Computed values

gaseous In(MeCp)Me⁺, singlet, cation of: methyl(methylcyclopentadienyl)indium | ωB97X-D3(BJ) | smallest indium–carbon internuclear separation (central atom to ligand): 2.091 Å | center-to-ligand d_max(In–C): 2.365 Å | C-In-MeCp angle: 178 degrees